- amorphous In-Zn-O with In:Zn = 5:1, 12 O atoms (those within 4 Å of the defect) at an O vacancy (charge +2; the missing O was bonded to 4 In; nearest metals In at 2.1 Å, In at 2.2 Å, In at 2.3 Å, In at 2.3 Å and In at 3.4 Å): DFT (r2SCAN) (remark: not checked against measurements; a learned potential made the glass; includes a lasting rearrangement of the glass; without the cell's charged background, about 0.2 eV higher per unit of positive charge) mean initial-state chemical shift in O 1s binding energy with respect to the same sites in the defect-free host 0.11 eV
- second intermediate in the aqueous cleavage of the Si-Si bond of Si(NH2)3-SiH3 (a cluster model of silicon-rich nitride) by HF, 3 further explicit waters, etchant at 1 mol/L, associative path; at this point: adduct: ωB97M-V/SMD//B3LYP-D4 WBI of the Si–Si bond to the leaving group 0.88, q$_{IAO}$(central Si) 1.40 e, partial charge on the leaving silicon from intrinsic atomic orbital analysis 0.26 e, Wiberg bond order of the new Si–O bond 0.49
- fluorite-type cobalt disilicide in Fm-3m, #225, S replacing Co (SCo): RPBE (remark: not checked against measurements) principal value of the isotropic elastic dipole tensor, P (positive = expansive) 10.3 eV
- gas-phase dissociation HfPhCl3⁻ → HfPhCl2⁻ + Cl: ωB97M-V//ωB97X-D3(BJ) (remark: not checked against measurements) energy change on dissociation at 0 K 5.29 eV
- Al adatom at a close-packed step edge on Al(100): r2SCAN+rVV10 E(step foot) − E(terrace) -0.321 eV
- amorphous oxide with a metal composition of In:Ga:Zn = 2:1:2, O atom (bonded to 1 In, 1 Ga and 1 Zn; 2.60 Å from the defect) at an O vacancy (charge +2; the missing O was bonded to 1 In and 2 Ga; nearest metals Ga at 2.6 Å, In at 2.7 Å, Ga at 2.8 Å, Zn at 3.3 Å and Ga at 3.3 Å): LAK on r2SCAN geometries (remark: such values missed their lab check; a learned potential made the glass) nuclear quadrupole coupling constant C_Q of ¹⁷O 4.23 MHz
- Zn(C$_2$H$_5$)$_2$ on Ni(111): r2SCAN+rVV10//rev-vdW-DF2 (remark: the same calculation in rev-vdW-DF2 missed its lab check on binding energies; some starts fell apart, so it may be short-lived) harmonic free energy of adsorption at 10 Pa and 200 °C -0.26 eV, harmonic free energy of adsorption at 10 Pa and 300 °C 0.00 eV, harmonic free energy of adsorption at 10 Pa and 400 °C 0.25 eV
- gaseous FeO, name: iron monoxide: ωB97M-V//ωB97X-D3(BJ) (remark: not checked against measurements; spin-contaminated) vertical EA 1.51 eV, EA (adiabatic) 1.58 eV, vertical detachment energy (VDE) of the anion 1.62 eV
- low quartz (silicon dioxide), P-B pair (PSi–BSi), charge +1, spin 1/2, about C1 symmetry, nucleus: O with 2 Si at 1.61 to 1.62 Å, 4.47 Å from the atom with the most spin: DD-PBE0 on HSE06 geometries ¹⁷O Fermi contact term -4.96 MHz, ¹⁷O anisotropic hfi parameter (A∥ − a)/2 -3.04 MHz, ¹⁷O quadrupole coupling constant -5.58 MHz, atomic spin population (Voronoi partitioning) 0.015 electrons
- Si dangling bond (backed by two Si and one O) with added SH near the interface of HfO2/SiO2 on Si(001), in the silicon, 0.6 Å away from interface 1 with SiO$_2$, top (001) face: hybrid DFT (HSE06) (remark: one site in one model; shallow levels aren't counted; a lower structure may be missing) charge state of lowest formation energy over the whole Si band gap 0.00 e
- reaction Ni(tmeda)Cl2* → NiCl2* + tmeda* on Ni-terminated δ-Ni2Si(100) (axes b < a < c), tmeda: tetramethylethylenediamine: RPBE//rev-vdW-DF2 (remark: this method puts whole depositions too far uphill; may be bound too weakly, as this method favours another spin) reaction energy at infinite separation of the adsorbed species -1.35 eV
- nickel monoaluminide (NiAl) in Pm-3m, #221, Ta_Al at the (112) APB, R = 1/2[11-1]: PBEsol on r2SCAN geometries (remark: not checked against measurements) segregation energy at the site closest to the fault plane (negative = bound) -0.332 eV
- amorphous In-Ga-Zn oxide (In:Ga:Zn = 3:1:1), O atom (bonded to 2 In and 1 Zn at 1.92 to 2.15 Å), defect-free, quenched sample 1: DFT (r2SCAN) (remark: such values missed their lab check; a learned potential made the glass) nuclear quadrupole coupling constant C_Q of ¹⁷O 4.93 MHz, asymmetry parameter η of the electric field gradient tensor 0.69
- ordered Hf$_{0.5}$Zr$_{0.5}$O$_2$ in Cmmm, #65, Er replacing Hf (ErHf): hybrid DFT (HSE06) (remark: a lower state may be missing; a charge may not be stable; the host's gap may be too narrow; not checked against measurements; 4f levels left out) (0/−1) charge transition level above the VBM 0.34 eV, (0/−1) charge transition level below the CBM 4.98 eV
- the gas-phase ion-pair formation e⁻ + ScI2(OH) → ScI2⁺ + OH⁻ + e⁻: B2GP-PLYP-D3(BJ)//ωB97X-D3(BJ) (remark: not checked against measurements) thermochemical threshold at 0 K 10.71 eV
- AsCu$_2$ in P4/nmm, #129, orientation-averaged, single crystal, diffuse surface scattering (p = 0): r2SCAN + a Boltzmann size-effect model (remark: not checked against measurements; its bulk resistivity comes from a calculation that missed its lab check) resistivity at 295 K for a film thickness of 5 nm 24.2 μΩ·cm, resistivity at 295 K for a film thickness of 10 nm 19.0 μΩ·cm, resistivity at 295 K for a film thickness of 20 nm 16.3 μΩ·cm, resistivity at 295 K for a film thickness of 50 nm 14.8 μΩ·cm